Calculated properties

Task: estimate the MACE-MPA-0 (machine-learned potential) result for A-type Lu<sub>2</sub>O<sub>3</sub> [P-3m1, #164].
Answer: C<sub>44</sub> 89.21 GPa, Poisson's ratio (Voigt–Reuss–Hill average) 0.350, speed of sound (longitudinal, polycrystalline) 4.789 km s⁻¹, aggregate shear-wave velocity V<sub>S</sub> 2.301 km s⁻¹ and θ<sub>D</sub> from the mean sound velocity 330.2 K
In the lab, Lu2O3 (Ia-3) shows a Poisson's ratio of 0.287 (293 K). In the lab, Lu2O3 (Mn2O3 type, Ia-3) shows a longitudinal speed of sound of 5.073 km/s (polycrystal, 293 K, 96% dense, resonance), a transverse speed of sound of 2.772 km/s (polycrystal, 293 K, 96% dense, resonance) and a Debye temperature of 376.1 K (polycrystal, 293 K, from elastic constants, 96% dense).

Task: estimate the MACE-MPA-0 (machine-learned potential) result for Li<sub>2</sub>SrO<sub>2</sub> [P-3m1, #164].
Answer: C<sub>44</sub> 51.78 GPa, Poisson's ratio (Voigt–Reuss–Hill average) 0.245, speed of sound (longitudinal, polycrystalline) 6.078 km s⁻¹, aggregate shear-wave velocity V<sub>S</sub> 3.531 km s⁻¹ and θ<sub>D</sub> from the mean sound velocity 505.0 K

Q: What does SevenNet-0 (machine-learned potential) give for Ag<sub>5</sub>Cu [P-3m1, #164]?
A: The C<sub>44</sub> is 15.26 GPa, the Poisson's ratio (Voigt–Reuss–Hill average) is 0.411, the speed of sound (longitudinal, polycrystalline) is 3.481 km s⁻¹, the aggregate shear-wave velocity V<sub>S</sub> is 1.354 km s⁻¹ and the θ<sub>D</sub> from the mean sound velocity is 177.1 K.

Task: estimate the PET-OMAD-S (machine-learned potential) result for SrMgPt<sub>2</sub>Si<sub>2</sub> [P-3m1, #164].
Answer: C<sub>44</sub> 35.75 GPa, Poisson's ratio (Voigt–Reuss–Hill average) 0.287, speed of sound (longitudinal, polycrystalline) 4.334 km s⁻¹, aggregate shear-wave velocity V<sub>S</sub> 2.369 km s⁻¹ and θ<sub>D</sub> from the mean sound velocity 295.7 K

Q: What does PET-OMat-S (machine-learned potential) give for SrPd<sub>4</sub>Si<sub>4</sub> [I4/m, #87]?
A: The C<sub>44</sub> is 23.20 GPa, the Poisson's ratio (Voigt–Reuss–Hill average) is 0.396, the speed of sound (longitudinal, polycrystalline) is 4.615 km s⁻¹, the aggregate shear-wave velocity V<sub>S</sub> is 1.912 km s⁻¹ and the θ<sub>D</sub> from the mean sound velocity is 245.0 K.

Task: estimate the PET-OMat-S+D3(BJ) (machine-learned potential) result for ZrMoN<sub>2</sub> [P31m, #157].
Answer: C<sub>44</sub> 152.6 GPa, Poisson's ratio (Voigt–Reuss–Hill average) 0.284, speed of sound (longitudinal, polycrystalline) 7.700 km s⁻¹, aggregate shear-wave velocity V<sub>S</sub> 4.227 km s⁻¹ and θ<sub>D</sub> from the mean sound velocity 621.0 K

Q: What does SevenNet-0 (machine-learned potential) give for Mg3Ir2RhIn3 [P-62m]?
A: The C<sub>44</sub> is 22.76 GPa, the Poisson's ratio (Voigt–Reuss–Hill average) is 0.373, the speed of sound (longitudinal, polycrystalline) is 3.782 km s⁻¹, the aggregate shear-wave velocity V<sub>S</sub> is 1.702 km s⁻¹ and the θ<sub>D</sub> from the mean sound velocity is 217.3 K.

Task: estimate the MACE-MPA-0 (machine-learned potential) result for Nb<sub>4</sub>NiAs [P4/mcc, #124].
Answer: C<sub>44</sub> 78.40 GPa, Poisson's ratio (Voigt–Reuss–Hill average) 0.347, speed of sound (longitudinal, polycrystalline) 5.762 km s⁻¹, aggregate shear-wave velocity V<sub>S</sub> 2.791 km s⁻¹ and θ<sub>D</sub> from the mean sound velocity 366.9 K

Q: What does DFT-PBEsol give for ordered Ga<sub>0.5</sub>Al<sub>0.5</sub>Bi [I-42d, #122]?
A: The C<sub>44</sub> is 27.33 GPa, the Poisson's ratio (Voigt–Reuss–Hill average) is 0.285, the speed of sound (longitudinal, polycrystalline) is 3.252 km s⁻¹, the aggregate shear-wave velocity V<sub>S</sub> is 1.782 km s⁻¹ and the θ<sub>D</sub> from the mean sound velocity is 186.6 K.

Task: estimate the PET-OMat-S (machine-learned potential) result for CuFeSb [P4/nmm, #129].
Answer: C<sub>44</sub> 47.38 GPa, Poisson's ratio (Voigt–Reuss–Hill average) 0.298, speed of sound (longitudinal, polycrystalline) 4.233 km s⁻¹, aggregate shear-wave velocity V<sub>S</sub> 2.271 km s⁻¹ and θ<sub>D</sub> from the mean sound velocity 299.7 K

Task: estimate the EAM (force field) result for Ag<sub>8</sub>Al [I4/mmm, #139].
Answer: C<sub>44</sub> 44.56 GPa, maximum zone-centre phonon frequency ω<sub>max</sub> of the modelled cell 215.2 1/cm, Poisson's ratio (Voigt–Reuss–Hill average) 0.364, speed of sound (longitudinal, polycrystalline) 3.802 km s⁻¹, aggregate shear-wave velocity V<sub>S</sub> 1.756 km s⁻¹ and θ<sub>D</sub> from the mean sound velocity 229.1 K

Q: What does SevenNet-0 (machine-learned potential) give for Sc<sub>4</sub>Ru<sub>3</sub>Co [I4/mmm, #139]?
A: The C<sub>44</sub> is 34.91 GPa, the Poisson's ratio (Voigt–Reuss–Hill average) is 0.376, the speed of sound (longitudinal, polycrystalline) is 5.499 km s⁻¹, the aggregate shear-wave velocity V<sub>S</sub> is 2.455 km s⁻¹ and the θ<sub>D</sub> from the mean sound velocity is 325.0 K.

Task: estimate the PET-OMat-S (machine-learned potential) result for Hf2Ir2CoNiAl2 [P-4m2].
Answer: C<sub>44</sub> 76.97 GPa and Poisson's ratio (Voigt–Reuss–Hill average) 0.374

Task: estimate the PET-OMat-S (machine-learned potential) result for IrRhNi<sub>2</sub>Al<sub>4</sub> [P4/mmm, #123].
Answer: C<sub>44</sub> 115.0 GPa, Poisson's ratio (Voigt–Reuss–Hill average) 0.308, speed of sound (longitudinal, polycrystalline) 5.848 km s⁻¹, aggregate shear-wave velocity V<sub>S</sub> 3.079 km s⁻¹ and θ<sub>D</sub> from the mean sound velocity 437.5 K

Q: What does PET-OMAD-S (machine-learned potential) give for Hf<sub>3</sub>RuCu<sub>2</sub> [P4/mmm, #123]?
A: The C<sub>44</sub> is 59.96 GPa, the Poisson's ratio (Voigt–Reuss–Hill average) is 0.327, the speed of sound (longitudinal, polycrystalline) is 4.104 km s⁻¹, the aggregate shear-wave velocity V<sub>S</sub> is 2.079 km s⁻¹ and the θ<sub>D</sub> from the mean sound velocity is 272.7 K.

Q: What does PET-OMat-S (machine-learned potential) give for Ni<sub>8</sub>In [I4/mmm, #139]?
A: The C<sub>44</sub> is 100.3 GPa, the Poisson's ratio (Voigt–Reuss–Hill average) is 0.325, the speed of sound (longitudinal, polycrystalline) is 5.439 km s⁻¹, the aggregate shear-wave velocity V<sub>S</sub> is 2.768 km s⁻¹ and the θ<sub>D</sub> from the mean sound velocity is 406.4 K.

Task: estimate the MACE-MPA-0 (machine-learned potential) result for NaGaSe<sub>2</sub> [I-42d, #122].
Answer: C<sub>44</sub> 16.75 GPa, maximum zone-centre phonon frequency ω<sub>max</sub> of the modelled cell 231.0 1/cm, Poisson's ratio (Voigt–Reuss–Hill average) 0.366, speed of sound (longitudinal, polycrystalline) 3.193 km s⁻¹, aggregate shear-wave velocity V<sub>S</sub> 1.470 km s⁻¹ and θ<sub>D</sub> from the mean sound velocity 163.9 K

Q: What does MACE-MPA-0 (machine-learned potential) give for LaTiPt<sub>2</sub>Zn [I-4m2, #119]?
A: The C<sub>44</sub> is 24.76 GPa and the Poisson's ratio (Voigt–Reuss–Hill average) is 0.396.

Q: What does PET-OMAD-S (machine-learned potential) give for Sn<sub>3</sub>Sb<sub>2</sub>As [I4/mmm, #139]?
A: The C<sub>44</sub> is 15.91 GPa, the Poisson's ratio (Voigt–Reuss–Hill average) is 0.306, the speed of sound (longitudinal, polycrystalline) is 3.627 km s⁻¹, the aggregate shear-wave velocity V<sub>S</sub> is 1.919 km s⁻¹ and the θ<sub>D</sub> from the mean sound velocity is 214.0 K.

Q: What does SevenNet-l3i5 (machine-learned potential) give for SrMgNiGa [R3m, #160]?
A: The C<sub>44</sub> is 15.66 GPa, the Poisson's ratio (Voigt–Reuss–Hill average) is 0.309, the speed of sound (longitudinal, polycrystalline) is 4.121 km s⁻¹, the aggregate shear-wave velocity V<sub>S</sub> is 2.166 km s⁻¹ and the θ<sub>D</sub> from the mean sound velocity is 253.6 K.

Q: What does PET-OMat-S (machine-learned potential) give for AgHg<sub>2</sub>GaS<sub>4</sub> [I-42m, #121]?
A: The C<sub>44</sub> is 25.04 GPa, the maximum zone-centre phonon frequency ω<sub>max</sub> of the modelled cell is 308.5 1/cm, the Poisson's ratio (Voigt–Reuss–Hill average) is 0.351, the speed of sound (longitudinal, polycrystalline) is 3.596 km s⁻¹, the aggregate shear-wave velocity V<sub>S</sub> is 1.725 km s⁻¹ and the θ<sub>D</sub> from the mean sound velocity is 198.8 K.

Task: estimate the DFT-PBEsol result for NaAgC<sub>2</sub> [P4/mmm, #123].
Answer: C<sub>44</sub> 3.29 GPa and Poisson's ratio (Voigt–Reuss–Hill average) 0.288

Q: What does PET-OMat-S (machine-learned potential) give for AgSn<sub>2</sub>Sb [R-3m, #166]?
A: The C<sub>44</sub> is 30.28 GPa, the Poisson's ratio (Voigt–Reuss–Hill average) is 0.330, the speed of sound (longitudinal, polycrystalline) is 3.028 km s⁻¹, the aggregate shear-wave velocity V<sub>S</sub> is 1.527 km s⁻¹ and the θ<sub>D</sub> from the mean sound velocity is 169.9 K.

Task: estimate the MACE-MPA-0 (machine-learned potential) result for Sr3Ca5 [R-3m].
Answer: C<sub>44</sub> 4.51 GPa, Poisson's ratio (Voigt–Reuss–Hill average) 0.349, speed of sound (longitudinal, polycrystalline) 3.265 km s⁻¹, aggregate shear-wave velocity V<sub>S</sub> 1.574 km s⁻¹ and θ<sub>D</sub> from the mean sound velocity 145.9 K